DFT results

According to PBEsol ΔSCF on r²SCAN+rVV10 geometries, a Cl atom (bonded to Si; Cl-Si 2.11 Å) of intact adsorbed SiCl4 on bare, unpassivated ($\bar{1}$11) surface of the monoclinic polymorph of HfO$_2$ (adsorbed at a surface density of 0.76 × 10¹⁴ per cm²) (remark: not checked against measurements; at best metastable, as a reacted form is lower) has a Cl 2p3/2 binding energy minus that of Cl bonded to Si in gaseous SiCl$_4$ of -2.44 eV.
According to HSE06 ΔSCF on r²SCAN+rVV10 geometries, a Cl atom (bonded to Al; one of 3 alike) of intact adsorbed AlCl3 on CH$_3$-capped (101) facet of SiO$_2$ in the α-cristobalite phase with 4.9 Si–CH$_3$ bonds per nm² (adsorbed at a surface density of 0.61 × 10¹⁴ per cm²) (remark: not checked against measurements) has a Cl 2p3/2 binding energy minus that of Cl bonded to Al in gaseous AlCl$_3$ of -2.50 eV.
According to PBEsol ΔSCF on r²SCAN+rVV10 geometries, a Cl atom (bonded to 3 Ru of the surface; one of 3 alike) of the adsorbed product of the step MoCl3* → MoCl2* + Cl* (earlier: MoCl5 dissociates at its bond to Cl, then the fragment gives Cl to the face) on adsorbate-free Ru(0001) (adsorbed at a surface density of 0.99 × 10¹⁴ per cm²) (remark: not checked against measurements; the product may have lower forms) has a Cl 2p3/2 BE shift (after adding the work function of the surface without adsorbates, reference: Cl attached to H in HCl vapor) of -3.25 eV.
At the PBEsol ΔSCF on r²SCAN+rVV10 geometries level, a Cl atom (in Cl3Hf; bonded to Hf) of reacted HfCl4 (split into Cl3Hf (on Mo and O) and Cl (on Mo)) on Mo(110), with half a layer of O in threefold hollows (2×1) (coverage 0.89 per nm²) (remark: not checked against measurements; other products may be lower) shows a Cl 2p3/2 BE shift (after adding the work function of the surface without adsorbates, reference: Cl attached to Hf in HfCl$_4$ vapor) of -1.84 eV.
According to RPBE ΔSCF on r²SCAN+rVV10 geometries, a Cl atom (bonded to 2 Ir of the surface) of reacted SiCl4 (split into Cl3Si (on Ir and O) and Cl (on Ir)) on p(2×2)-O/Ir(111) (0.25 ML, fcc hollow) (adsorbed at a surface density of 0.98 × 10¹⁴ per cm²) (remark: not checked against measurements; other products may be lower) has a Cl 2p3/2 BE shift (after adding the work function of the surface without adsorbates, reference: Cl attached to Si in SiCl$_4$ vapor) of -2.95 eV.
According to HSE06 ΔSCF on r²SCAN+rVV10 geometries, a Cl atom (bonded to 2 Zn of the surface) of reacted Cl2 (split into Cl (on Zn) and Cl (on O and Zn)) on InGaZnO$_4$ (amorphous, bare surface) (adsorbed at a surface density of 0.86 × 10¹⁴ per cm²) (remark: not checked against measurements; one small patch, and a learned potential made the glass; other products may be lower) has a ΔBE(Cl 2p3/2) vs. Cl bonded to Cl in Cl$_2$(g) of -2.86 eV.
At the r²SCAN ΔSCF on r²SCAN+rVV10 geometries level, a Cl atom (bonded to Si; Cl-Si 2.21 Å; one of 2 alike) of intact adsorbed Si2Cl6 on Al$_2$O$_3$ (amorphous, 7.2 surface OH per nm²) (adsorbed at a surface density of 0.90 × 10¹⁴ per cm²) (remark: not checked against measurements; one small patch, and a learned potential made the glass; the surface is metastable, as it has a lower form; a bond of the surface opens) shows a Cl 2p3/2 binding energy minus that of Cl bonded to Si in gaseous Si$_2$Cl$_6$ of -2.64 eV, a Cl 2p3/2 XPS shift due to initial-state effects, relative to Si-bound Cl in Si$_2$Cl$_6$ vapor of -1.73 eV and a final-state term of ΔBE(Cl 2p3/2) vs. gas-phase Si$_2$Cl$_6$ (reference Cl bonded to Si) of -0.91 eV.
At the HSE06 ΔSCF on r²SCAN+rVV10 geometries level, a Cl atom (bonded to Ta; Cl-Ta 2.30 Å) of intact adsorbed TaCl5 on pristine p(2×2)-reconstructed Si(100) with buckled dimers (adsorbed at a surface density of 0.85 × 10¹⁴ per cm²) (remark: not checked against measurements; partly dissociated, with a bond stretched by over 18%; at best metastable, as a reacted form is lower; less sure, as electrons probably drifted into a level that the hole pulls down; a charge-transfer final state, so the main line may lie higher) shows a Cl 2p3/2 core-level shift relative to Cl bonded to Ta in gas-phase TaCl$_5$ (heavy-atom neighbor at 2.27 Å) of -1.99 eV.